Calculated properties

PBE gives MgZnO₂ (space group P3m1, trigonal) (under uniaxial strain of -0.8% in the [0001] direction) a mh* (harmonic average over directions) of 0.980 mₑ, an E_strained − E_unstrained of 0.315 meV/atom and a uniaxial stress σ (positive in tension) of -0.913 GPa.
LDA gives YScAl₂N₄ (space group Pmm2, orthorhombic) ((001) biaxial strain, ε∥ = -3%, ε⊥ = 0) a mh* (harmonic average over directions) of 0.429 mₑ.
PBE predicts that Cs₂LaYZn₂Te₆ (space group C2/m, monoclinic) (uniaxially strained by +2% along [001], zero transverse strain) has a mh* (harmonic average over directions) of 0.430 mₑ, an E_strained − E_unstrained of 2.289 meV/atom and a uniaxial stress σ (positive in tension) of 0.915 GPa.
optB88-vdW gives CuGaSiO₄ (space group Cc, monoclinic) ((001) biaxial strain, ε = +1.5%) a mh* (harmonic average over directions) of 3.064 mₑ.
PBEsol predicts that In₂Al₃N₅ (space group R3m, rhombohedral) has a mh* (harmonic average over directions) of 0.542 mₑ.
LDA predicts that HfTi2O6 (space group P-3m1) has a mh* (harmonic average over directions) of 0.646 mₑ.
r2SCAN predicts that HfSnSi₂O₈ (space group Pm, monoclinic) ((001) biaxial strain, ε = +2%) has a mh* (harmonic average over directions) of 1.722 mₑ.
r2SCAN gives Na2WO4 (space group Cmcm) (remark: doubtful) a mh* (harmonic average over directions) of 3.693 mₑ.
LDA predicts that a 2D form of Al₂SeS has a mh* (harmonic average over directions) of 3.098 mₑ.
WC predicts that InGa₂P₃ (space group P3m1, trigonal) ((0001) biaxial strain, ε = +1.5%) has a mh* (harmonic average over directions) of 0.174 mₑ.
LDA predicts that La₂ZnHfO₆ (space group Fm3̄m, cubic) (remark: doubtful) has a mh* (harmonic average over directions) of 0.743 mₑ.
GFN1-xTB (tight binding) gives a sheet of WMoS4 (-1.5% biaxial strain in its plane) a mh* (harmonic average over directions) of 0.829 mₑ, an E_strained − E_unstrained of 5.352 meV/atom and an average in-plane stress σ2D (+ tensile, − compressive) of -1.952 N/m.
PBEsol predicts that Bi2InGaO6 (space group P-6m2) has a mh* (harmonic average over directions) of 1.317 mₑ.
optB88-vdW predicts that Al3B5N8 (space group C2) (remark: doubtful) has a mh* (harmonic average over directions) of 1.426 mₑ.
r2SCAN+D3(BJ) predicts that barium nitridoborate (space group P2₁2₁2₁, orthorhombic) (remark: doubtful) has a mh* (harmonic average over directions) of 3.754 mₑ.
PBE gives Ni₂HfSnO₆ (space group R3, rhombohedral) (remark: doubtful) a mh* (harmonic average over directions) of 7.468 mₑ.
r2SCAN predicts that sulvanite-type Cu3TaSe4 (space group P-43m) (+0.8% uniaxial strain along [111]) has a mh* (harmonic average over directions) of 0.652 mₑ, an E_strained − E_unstrained of 0.237 meV/atom and a uniaxial stress σ (positive in tension) of 0.413 GPa.
mBJ gives Be2InN2Cl (space group P-6m2) (on the lattice of Be2YN2Cl) (remark: doubtful) a mh* (harmonic average over directions) of 1.039 mₑ.
PBE+D3(BJ) gives PbSiCl₆ (space group C2, monoclinic) (uniaxially strained by +2.4% along [100], zero transverse strain) a mh* (harmonic average over directions) of 2.442 mₑ, an E_strained − E_unstrained of 0.950 meV/atom and a uniaxial stress σ (positive in tension) of 0.622 GPa.
r2SCAN+rVV10 predicts that YSc₂In₂N₅ (space group Cm, monoclinic) ((001) biaxial strain, ε = +2%) has a mh* (harmonic average over directions) of 0.751 mₑ.
PBE gives Mg₃Cd₂O₅ (space group I4/mmm, tetragonal) ((100) biaxial strain, ε = -1.2%) (remark: doubtful) a mh* (harmonic average over directions) of 0.682 mₑ.
LAK predicts that SnZnTe₂ (space group Pmn2₁, orthorhombic) has a mh* (harmonic average over directions) of 0.262 mₑ.
PBE+D3 predicts that bromine trifluoride (space group Cmc2₁, orthorhombic) ((001) biaxial strain, ε = -0.5%) has a mh* (harmonic average over directions) of 2.084 mₑ.
RPBE predicts that TiSiC₂ (space group P3m1, trigonal) ((0001) biaxial strain, ε = +1.5%) has a mh* (harmonic average over directions) of 0.334 mₑ.